Simulation summary

Q: What does GGA-PBEsol give for ZrTa2Mo3C6 (space group P2/m)?
A: The mean distance from Ta to its 6 nearest neighbours is 2.189 Å.

Task: estimate the PBE+D3(BJ) result for NbTaBr5Cl3 (space group No. 1).
Answer: mean distance from Ta to its 6 nearest neighbours 2.493 Å

Q: What does GGA-PBEsol give for TaLiO3 (space group No. 12)?
A: The mean distance from Ta to its 6 nearest neighbours is 1.991 Å.

Q: What does r²SCAN give for W2NbTaO8 (space group No. 35)?
A: The mean distance from Ta to its 6 nearest neighbours is 2.059 Å.

Task: estimate the PBE+D3(BJ) result for TaCl4 (space group No. 12).
Answer: mean distance from Ta to its 6 nearest neighbours 2.421 Å

Q: What does GGA-PBEsol give for NbTaV2O8 (space group No. 44)?
A: The mean distance from Ta to its 6 nearest neighbours is 1.993 Å.